Simulation summary

Crystal	System	Functional	Remark	Result
Ir(111), with a quarter layer of O in fcc hollows (2×2)	N atom (bonded to H and 2 C, and to Ir of the surface; donating an H bond to O) of intact adsorbed HNEt2, coverage 0.98 per nm²	r2SCAN ΔSCF on r2SCAN+rVV10 geometries	not checked against measurements	core-level N 1s binding-energy shift (relative to N bonded to H and 2 C in gaseous HNEt2, after adding the adsorbate-free surface's work function) 0.56 eV; initial-state part of the N 1s shift (relative to N bonded to H and 2 C in gaseous HNEt2, after adding the adsorbate-free surface's work function) 3.51 eV; final-state (screening) part of the N 1s shift (relative to N bonded to H and 2 C in gaseous HNEt2, after adding the adsorbate-free surface's work function) -2.95 eV
near-interface Si dangling bond backed by three Si, Al₂O₃ on Si(001)	0.5 Å into the Si from interface 2, the lower (001) face of Si against Al2O3, total charge 0, reaction: Si-F + H2O → Si-OH + HF	r2SCAN + harmonic transition-state theory	one path at one site in one model; only H's modes are counted, with one too many at the saddle; no tunnelling; not checked against measurements	kinetic isotope effect on the forward rate, hydrogen over deuterium (at 125 °C) 1.7; kinetic isotope effect on the forward rate, hydrogen over deuterium (at 400 °C) 1.4; kinetic isotope effect on the reverse rate, hydrogen over deuterium (at 125 °C) 1.2; kinetic isotope effect on the reverse rate, hydrogen over deuterium (at 400 °C) 1.1